First-principles data

V_O filled by one H in amorphous InGaZnO4 (cooling rate = 270 K/ps), Fermi level at the conduction band minimum, against ½O2 and ½H2 by HSE06 hybrid DFT (remark: a learned potential made the glass; not checked against measurements) → standard deviation of the site-dependent formation energy for the charge state q = +1 0.41 eV